Calculated properties

With HSE06, we obtain for a regular C-C bond near the interface of SiO2 on the polar faces of 4H-SiC (model 4) (1.1 Å into the 4H-SiC from interface 1, the Si face, (0001), of 4H-SiC against SiO2, at a site bonded to 1 C + 3 Si) (remark: one site in one model) a shortest distance across the site, C-C (charge state -2) of 1.59 Å.
With r²SCAN+rVV10, we obtain for Pca21 Hf0.5Zr0.5O2 with N replacing 1.56% of the anions and F replacing 1.56% of the anions (stress-free, one quasi-random Hf16Zr16O62NF cell, uniform polarization reversal with the polar and spacer layers swapping roles) (remark: another path to the same state is lower) a volume per cation site (at the transition state) of 35.71 Å³ and a computed band gap (at the transition state) of 4.51 eV.
With HSE06, we obtain for V_O in α-SnO (net spin 0 μB at charge +2 and 1 μB at charge +1) (remark: one charge is never the lowest (negative U); the carrier changes its orbital on the way; from an extrapolated curve; such barriers missed their lab check, and real ones can be far lower) a classical capture barrier from the configuration-coordinate curves (electron capture at charge +2) of 0.05 eV, a Marcus capture barrier (electron capture at charge +2) of 0.04 eV and a Marcus capture barrier (hole capture at charge +1) of 0.03 eV.
Calculations on an ordered monolayer of the phosphonic acid C7H9O3P (R-PO(OH)2 → RPO3H* + H*, R = benzyl, H* on a surface anion) on bare AlN(10-10) (4.32 molecules per nm², 2 per cell) with BEEF-vdW on rev-vdW-DF2 geometries (remark: this kind of calculation missed its lab check; such changes were mostly too negative; protons moved, so the layer isn't quite the equation's product; the molecules pull a cation off the surface, and may etch it) yield a change in work function on coating (the step in the vacuum level, with no band bending) of 0.37 eV.
Calculations on an O atom (neighbours Ga at 1.91 Å (which has 4 O), Zn at 1.96 Å (4 O), Zn at 2.04 Å (4 O), Zn at 2.07 Å (4 O); 2.21 Å from the defect) at an O vacancy (charge +2; the missing O was bonded to 2 Ga and 2 Zn; nearest metals Ga at 2.1 Å, Zn at 2.2 Å, Zn at 2.4 Å, Ga at 2.4 Å and Zn at 3.2 Å) in amorphous In-Ga-Zn oxide (In:Ga:Zn = 2:1:3) with LAK with a full core hole on r²SCAN geometries (remark: such values missed their lab check; a learned potential made the glass) yield a shift of the onset of the O K-edge absorption (relative to the same atom without the defect) of 0.14 eV and a shift of the centroid of the O K-edge absorption (relative to the same atom without the defect) of 0.17 eV.
Calculations on Sr on Mg's site in MgZn7Se8 (F-43m) (an ordered alloy) with DD-RSH-CAM (remark: a charge may not be stable) yield a transition level above valence band (+2/0) of 0.23 eV and a transition level below conduction band (+2/0) of 2.97 eV.
With r2SCAN, we obtain for Zr on La's site in rhombohedral LaAlO3 (R-3c) a Bader charge of the Zr atom (defect charge +1) of 2.65 e and a Bader charge of the Zr atom (defect charge 0) of 2.19 e.
With r²SCAN+rVV10 on rev-vdW-DF2 geometries, we obtain for an ordered monolayer of the sulfonic acid C8H18O3S (R-SO3H → RSO3* + H*, R = octyl, H* on a surface anion) on clean RuO2(110) surface (5.1 molecules per nm², 2 per cell) (remark: this kind of calculation missed its lab check; r2SCAN+rVV10's magnetism here may be an artefact; such changes were mostly too negative; not every molecule is bonded to the surface; protons moved, so the layer isn't quite the equation's product; without spin, though the layer may be magnetic) a change in work function on coating of -0.70 eV.
Calculations on Hf on Zr's site next to a vacancy of O in monoclinic ZrO2 (P21/c) (charge +2, on the O site with 3 Zr at 2.05 to 2.16 Å) with r2SCAN (remark: such values missed their lab check) yield an initial-state O 1s binding-energy shift from the perfect crystal (one atom 1.8 Å from the defect's centre) of 0.82 eV, an initial-state O 1s binding-energy shift from the perfect crystal (one atom 2.0 Å from the defect's centre) of 0.55 eV, an initial-state O 1s binding-energy shift from the perfect crystal (one atom 2.1 Å from the defect's centre) of 0.46 eV, an initial-state O 1s binding-energy shift from the perfect crystal (one atom 2.5 Å from the defect's centre) of 0.28 eV, an initial-state O 1s binding-energy shift from the perfect crystal (one atom 2.7 Å from the defect's centre) of 0.39 eV and an initial-state O 1s binding-energy shift from the perfect crystal (one atom 3.2 Å from the defect's centre, the lower in value of 2 sorts there) of 0.36 eV.
Calculations on La on Hf's site next to Nb on Hf's site in monoclinic HfO2 (P21/c) (charge 0, atom: O with 1 Nb at 1.87 Å, 1 Hf at 2.17 Å and 1 La at 2.32 Å, 1.9 Å from the defect) with r²SCAN ΔSCF (remark: such values missed their lab check) yield a core-level O 1s binding-energy shift (relative to the same site in the perfect crystal) of 0.15 eV, a core-level O 1s binding-energy shift (relative to the mean over O's sites in the perfect crystal) of -0.09 eV, an initial-state part of the O 1s shift (relative to the same site in the perfect crystal) of 0.44 eV and a final-state (screening) part of the O 1s shift (relative to the same site in the perfect crystal) of -0.29 eV.
With PBE0-D3(BJ)/SMD//B3LYP-D4, we obtain for the Ge-H bond cleavage of cluster Ge(SiH3)3-H (SiGe model) by HF2⁻(aq) with NH4⁺(aq) (3 further explicit waters, etchant at 1 mol/L, its parts already together, direct path with no adduct) (remark: this method missed its lab check; the change with temperature is unreliable; ωB97M-V's barriers for Ge and SiGe are far above those from measured etch rates) a log10 of the Eyring rate per bond in s⁻¹ (80 °C, 1 mol/L of preassociated etchant) of -8.7.
With rev-vdW-DF2 on r²SCAN+rVV10 geometries, we obtain for one H2 molecule in amorphous phase of Y2Si2O7 (at one cell's lowest site, centred 2.52 Å from the nearest atom of the undisturbed glass, closest contact H to O 2.38 Å) (remark: not checked against measurements; a learned potential made the glass) a solution energy (from the free gas, negative if bound) of -0.03 eV.